Formula & Space group & Case & Functional & Remark & Result \\
\hline
(10$\bar{1}$0) Ti$_{6}$CO$_{2}$ surface & #162 & - & r2SCAN meta-GGA & - & surface energy 2.0 J/m2 \\
BaCaZr2O6 & Imm2 & - & HSE06 hybrid DFT & - & calculated band gap 5.2 eV \\
barium zinc oxide & #152 & - & HSE06 with spin-orbit coupling & - & calculated band gap 3.9 eV \\
double perovskite tricalcium tellurate & - & - & r²SCAN+U, scaled to measurement & - & energy of Mn²⁺'s emission from r2SCAN+U 2.18 eV \\
Ga8P8Se31S & P1 & (1-11) surface & r²SCAN+rVV10 & - & surface energy 0.2 J/m2 \\
Ga3(NO2)4(NO3)16As & I-4 & (001) surface & r²SCAN+rVV10 & perhaps lowered by a distortion & surface energy 0.2 J/m2 \\
CoPd$_{2}$ & #71 & - & r2SCAN meta-GGA & - & anisotropy field in r2SCAN 5.3 T; magnetic hardness κ in r2SCAN 1.86; bound on the energy product in r2SCAN 116 kJ/m³; magnetisation μ0M in r2SCAN 0.76 T \\
Gd$_{16}$Bi$_{15}$AlO$_{48}$ & #146 & - & r2SCAN meta-GGA & - & bulk modulus 74 GPa \\
orthorhombic gadolinium scandium oxide & - & - & HSE06 hybrid DFT & - & calculated band gap 6.2 eV \\
Ag$_{2}$CuCoO$_{4}$ & #10 & - & r²SCAN+U & - & shear modulus 50 GPa; Young's modulus 136 GPa \\
BeCdGe2As4 & I-4 & interstitial Na & a hydrogen-like model (on r²SCAN's band mass) & a hydrogen-like estimate & defect's donor level, below the conduction-band bottom 0.01 eV; defect's deepest level, from the nearer band edge 0.01 eV \\
K$_{3}$Pt$_{4}$In$_{4}$ & #217 & - & r2SCAN meta-GGA & - & density 7.97 g/cm³; energy above competing phases 15 meV/atom; cohesive energy 3.63 eV/atom; states at Fermi level 0.40 per eV per atom \\